First-principles data

LaRu₂Ge₂ (100) (space group I4/mmm, #139), 4.3 Å film by DFT-HSE06 (remark: doubtful: it includes the strain energy of another functional's geometry) => surface energy σ 1.9 J/m2
Ti₆MoCo₅ (001) (space group Immm, #71), 6.3 Å film by EAM (force field) => surface energy σ 1.6 J/m2